{"compound": "tetragonal ScInN2", "space_group": "P4mm", "method": "DFT (r2SCAN)", "effective mass of electrons [m0]": 0.35}
{"compound": "trigonal Hg2Be2SSe3", "space_group": "P3m1", "method": "DFT (r2SCAN)", "effective mass of electrons [m0]": 0.09}